Computed values

- Li2Ag4PbBr8 (lithium silver lead bromide) (No. 12): HSE06 calculated bandgap energy 2.52 eV
- AgSr3HBrF3 (No. 44): r2SCAN calculated bandgap energy 1.53 eV
- Cs-Cd-In-Sn compound Cs6CdIn6Sn6 (No. 148): HSE06 calculated bandgap energy 0.99 eV
- CuGe2BP4 (No. 121): HSE06+D3 calculated bandgap energy 0.62 eV
- cinnabar HgTe (P3121): r2SCAN calculated bandgap energy 0.96 eV; vs measured: HgTe (phase not stated): band gap = 0.0 eV (zero-gap material)
- CaSnC2O6 (No. 1): HSE06 calculated bandgap energy 4.85 eV
- LuMn4Be10SiAs9 (Cm): HSE06 calculated bandgap energy 0.69 eV
- ordered ZnSe0.75S0.25 (No. 215): r²SCANh calculated bandgap energy 2.63 eV
- Gd4Sc4W3MoO24 (P1): HSE06 calculated bandgap energy 4.25 eV
- Pm2Si2O7 (No. 14): HSE06 (remark: 4f levels left out) calculated bandgap energy 6.95 eV
- Cs6InSb3 (cesium indium antimonide) (No. 11): HSE06 calculated bandgap energy 1.25 eV
- BaTe2O6 (Cmcm): HSE06 calculated bandgap energy 3.42 eV
- Mg3Cs4Br4Cl6 (No. 64): HSE06 calculated bandgap energy 5.84 eV
- NbTlO2F2 (No. 7), start: r²SCAN: GW (G₀W₀@r²SCAN) calculated bandgap energy 4.70 eV
- KAuS (potassium gold sulfide) (No. 63): DD-RSH-CAM with spin-orbit coupling calculated bandgap energy 3.90 eV
- Bi3BaGe3As5O24 (No. 143): HSE06 calculated bandgap energy 3.69 eV